compound & symmetry & theory & calculated density [g/cm³] & energy relative to the most stable decomposition products [meV per atom] & E$_{coh}$ [eV atom⁻¹] \\
\hline
GeNa$_3$Se$_3$ & P2$_1$/c & r²SCAN+rVV10 & 3.58 & -2 & 3.24 \\